First-principles data

TaFe2 (Fd-3m), V substituting for Ta, 1 in 8
functional: DFT-PBEsol
remark: doubtful
cell parameter a: 6.672 Å
average distance from the dopant site to its 16 nearest neighbors: 2.771 Å
volumetric strain based on volume per atom: -1.576 %

MgZn₅S₆ (Cm), Cu atom occupying a Zn lattice site (CuZn) (site 4 of 5), substitution level 1/15
functional: DFT-PBE
cell parameter a: 14.36 Å
lattice constant b: 3.863 Å
lattice constant c: 9.233 Å
average distance from the dopant site to its 4 nearest neighbors: 2.318 Å
volumetric strain based on volume per atom: -0.569 %

tantalum(V) oxide (Ta₂O₅) (Pbam), As atom occupying an O lattice site (AsO) (site 1 of 3), substitution level 1/20
functional: DFT-PBEsol
cell parameter a: 5.715 Å
lattice constant b: 12.11 Å
lattice constant c: 3.649 Å
average distance from the dopant site to its 2 nearest neighbors: 2.578 Å
volumetric strain based on volume per atom: 3.674 %

Ge₅SiC₂ (P3m1), As atom occupying a Ge lattice site (AsGe) (next to 3 Ge and 1 Si), substitution level 1/20
functional: DFT-PBEsol
cell parameter a: 3.592 Å
lattice constant c: 12.03 Å
average distance from the dopant site to its 4 nearest neighbors: 2.388 Å
volumetric strain based on volume per atom: 0.494 %

indium(II) telluride (InTe) (C2/m)
functional: DFT-PBEsol
cell parameter a: 12.24 Å
lattice constant b: 4.436 Å
lattice constant c: 4.771 Å
crystal density: 6.606 g cm⁻³
average nearest-neighbor distance: 2.862 Å
interaxial angle β in the conventional cell: 109.8 °
lab value: InTe (I4/mcm): density = 6.29 g/cm³ (298 K)

ScNbCo2Sb2 (R3m), Ti substituting for Sc, 1 in 4
functional: DFT (LDA)
cell parameter a: 4.155 Å
lattice constant c: 20.33 Å
average distance from the dopant site to its 10 nearest neighbors: 2.756 Å
volumetric strain based on volume per atom: -1.006 %

CdZnO2 (P3m1)
functional: DFT (r2SCAN)
cell parameter a: 3.390 Å
lattice constant c: 5.649 Å

Na2Cu4S3 (C2/m), As substituting for S (site 1 of 3), 8.33% As
functional: DFT-PBEsol
cell parameter a: 15.96 Å
lattice constant b: 3.758 Å
lattice constant c: 10.23 Å
average distance from the dopant site to its 3 nearest neighbors: 2.330 Å
volumetric strain based on volume per atom: 1.253 %

LuBiAl₂O₆ (R3), Sn atom occupying a Bi lattice site (SnBi), substitution level 1/4
functional: DFT (r2SCAN)
cell parameter a: 5.280 Å
lattice constant c: 13.01 Å
average distance from the dopant site to its 6 nearest neighbors: 2.281 Å
volumetric strain based on volume per atom: -0.321 %

SnGe₇C₄ (Cm), P atom occupying a Ge lattice site (PGe) (site 1 of 7), substitution level 1/21
functional: DFT-PBEsol
cell parameter a: 13.31 Å
lattice constant b: 3.467 Å
lattice constant c: 8.558 Å
average distance from the dopant site to its 2 nearest neighbors: 1.945 Å
volumetric strain based on volume per atom: -0.435 %

Sb₂STe₂ (C2/m)
functional: r²SCAN+D3(BJ)
cell parameter a: 15.29 Å
lattice constant b: 4.124 Å
lattice constant c: 9.746 Å
interaxial angle β in the conventional cell: 96.25 °

hafnium(IV) carbide (HfC) (Immm)
functional: DFT-PBEsol
cell parameter a: 3.257 Å
lattice constant b: 3.256 Å
lattice constant c: 4.605 Å
crystal density: 12.96 g cm⁻³
average nearest-neighbor distance: 2.302 Å
mean separation ⟨d⟩ between carbon and its 6 closest neighbors: 2.303 Å
lab value: HfC (Fm-3m): density = 12.2 g/cm³ (ceramic, listed as bulk density)

Pb₄SSeTe₂ (R3m)
functional: DFT (LDA)
cell parameter a: 4.363 Å
lattice constant c: 42.65 Å

antiperovskite Gd₃AlC
functional: DFT-PBE
cell parameter a: 4.938 Å
crystal density: 7.044 g cm⁻³
average nearest-neighbor distance: 2.674 Å
mean separation ⟨d⟩ between gadolinium and its 2 closest neighbors: 2.469 Å

Sc₂InGaO₆ (R3), Cd atom occupying a Ga lattice site (CdGa), substitution level 1/4
functional: DFT (r2SCAN)
cell parameter a: 5.342 Å
lattice constant c: 14.32 Å
average distance from the dopant site to its 6 nearest neighbors: 2.245 Å
volumetric strain based on volume per atom: 2.405 %

InGa₃As₄ (Cm), P atom occupying an As lattice site (PAs) (site 1 of 8), substitution level 1/24
functional: DFT-PBEsol
cell parameter a: 7.047 Å
lattice constant b: 4.069 Å
lattice constant c: 26.80 Å
average distance from the dopant site to its 4 nearest neighbors: 2.404 Å
volumetric strain based on volume per atom: -0.471 %